Computed values

Formula & Symmetry & Theory & Result \\
\hline
CaNb2O6 & C2/m, #12 & DFT (r2SCAN) & r²SCAN bandgap excluding SOC 4.18 eV \\
Sc6RuTe2 & P-62m, #189 & DFT (r2SCAN) & plasma energy 1.76 eV; Fermi velocity vF (rms) 1.74 ×10⁵ m/s; ρ·λ 30.5 ×10⁻¹⁶ Ω m²; minimum plasma energy ħω_p 1.67 eV; largest principal plasma frequency 1.93 eV; ρλ along the most favorable axis 24.8 ×10⁻¹⁶ Ω m² \\
La3Ag2Au & Cmmm, #65 & DFT (r2SCAN) & La-5d N(EF) per eV per La atom 1.01; La-4f N(EF) per eV per La atom 0.13; Ag-4d N(EF) per eV per Ag atom 0.066; Au-5d N(EF) per eV per Au atom 0.085 \\
CaAuAl & P-62m, #189 & DFT (r2SCAN) & ε″ (interband, 0.5 eV) 93; ε″ (interband, 0.75 eV) 55; ε″ (interband, 1 eV) 24; ε″ (interband, 1.25 eV) 18; ε″ (interband, 1.5 eV) 12; ε″ (interband, 2 eV) 11 \\